Simulation summary

BaLaTe2 [P4/mmm]; MACE-MPA-0 (machine-learned potential); bulk modulus K 42 GPa
Rh5Cd [P4/mmm, no. 123], uniaxially strained by +1.2% along [110]; PET-OMAD-S (machine-learned potential) (remark: without LO-TO splitting); maximum zone-center phonon frequency (no LO-TO splitting) 236 cm⁻¹
In2Al5P3As4 [R3m]; SevenNet-0 (machine-learned potential); volume per atom 23.9 Å^3/atom
WRu3Al2 [P4/mmm, no. 123], +2% equibiaxial strain in (100), other strain components zero; PBEsol (remark: without LO-TO splitting); maximum zone-center phonon frequency (no LO-TO splitting) 333 cm⁻¹
Cu2Ga2Se3S [C2, no. 5]; PET-OMAD-S (machine-learned potential); polycrystalline transverse sound velocity 2.306 km/s; Debye characteristic temperature from elastic data 280.5 K
HgMn3Se3Te [P3m1, no. 156]; M06-SX (remark: not the ground state); calculated energy gap 1.05 eV
Mg2HgZnTe4 [P-4m2, no. 115]; BEEF-vdW; bulk modulus K 34 GPa
Mo6RhAg [Pm-3, no. 200]; HSE06; formation energy per atom 0.28 eV per atom
FrAu3S2 [P-3m1]; PET-MAD-S 1.6 (machine-learned potential); Hill-averaged shear modulus G_H 5.66 GPa; E_VRH 14.56 GPa; C11 24.42 GPa; C12 11.29 GPa; C13 7.52 GPa; C33 11.06 GPa
YZrPtPd [F-43m, no. 216]; PBEsol (remark: without LO-TO splitting); maximum zone-center phonon frequency (no LO-TO splitting) 184 cm⁻¹
Fe6InPb5 [Imm2, no. 44]; HISS; net magnetic moment μ 1.44 μB per atom
Zr4Pd4Li3Ag [Imm2, no. 44]; HSE06 (remark: doubtful: the cell and its end members may not have kept one structure); alloy formation enthalpy from the I4mm parent compounds ZrPdAg and ZrPdLi -11.55 meV atom⁻¹
Al2PSb [R3m, no. 160], 2 GPa; LDA (remark: doubtful: the result may owe much to the strain of another method's geometry); calculated energy gap 0.38 eV
Mg2Pd3Ga [P-3m1]; r²SCAN; density of states within about 0.2 eV of the Fermi energy 0.371 states/eV per atom; orientationally averaged unscreened plasma frequency 7.207 eV; intraband plasma energy for polarisation parallel to the basal plane 7.309 eV; ħω_p,c 7.000 eV; orientationally averaged ρλ figure of merit 8.855 10⁻¹⁶ Ω m²; resistivity–mean free path product in the basal plane 8.551 10⁻¹⁶ Ω m²
BaB2GeO6 [R-3], +1.5% uniaxial strain along [0001], other dimensions held; r²SCAN; calculated minimum direct energy gap 5.218 eV
KNa4Br5 [R-3m, no. 166]; PET-MAD-S 1.6 (machine-learned potential); bulk modulus K 21 GPa